{"compound": "YNi2Ge2", "space_group": "I4/mmm, No. 139", "method": "DFT (PBE)", "remark": "without LO-TO splitting", "highest Γ-point phonon frequency [cm^-1]": 253}